First-principles data

Crystal, Space group, System, Method, Remark, Calculated largest eigenvalue gap in the neighborhood of the Fermi level [eV], Calculated gap between the highest occupied and lowest unoccupied levels [eV]
Ga7 Te10, R32, -, HISS, -, 1.872, 1.872
Bi3 Sb1 Se3, P2₁/m, "As on the Bi site (next to 1 Sb and 5 Se), 1/12 substitution", hybrid DFT (HSE06), "doubtful: the cells may differ in a second way, such as a distortion that only some of them made, so their differences needn't come from the stated change", 0.882, 0.882
Al5As2Sb3, Cm, "Se substituting for As (site 1 of 2), 1 in 6", hybrid DFT (HSE06), -, 1.611, 0.000
Y2SSe2, Cmcm, "neutral S vacancy, 30-atom cell", r2SCAN+D3(BJ), "doubtful: the moment doesn't fit the electron count, so bands are partly filled on this k-mesh", 0.281, 0.000